{"formula": "GaPt2Sc3", "sg": "Immm, no. 71", "case": "+1% biaxial strain in the (010) plane", "xc": "r2SCAN", "atomic volume [A^3/atom]": 19}
{"formula": "Sn3Si3N8", "sg": "Pm, no. 6", "xc": "HSE06", "d_min(Si–first shell) [angstrom]": 1.712, "longest Si–neighbour distance in the first coordination sphere [angstrom]": 1.828}
{"formula": "W2TaZrC4", "sg": "C2/m, no. 12", "xc": "HSE06", "average DOS within approximately ±0.2 eV of the Fermi level [states/eV per atom]": 0.164}
{"formula": "In2Pd", "sg": "Fm-3m, no. 225", "xc": "AM05", "average DOS within approximately ±0.2 eV of the Fermi level [states/eV per atom]": 0.374, "mean Fermi velocity ⟨vF⟩ [10⁵ m/s]": 11.69}